DFT results

In2PdRh (space group Fm-3m)
functional: r2SCAN+rVV10
calculated density: 10.90 g/cm^3
decomposition energy (negative if stable): 28 meV/atom
cohesive energy (E_coh): 4.42 eV/atom
density of states at the Fermi energy: 0.48 per eV per atom

NaMoSeS (space group P-1)
functional: r2SCAN meta-GGA
calculated density: 5.10 g/cm^3
decomposition energy (negative if stable): 32 meV/atom
cohesive energy (E_coh): 4.02 eV/atom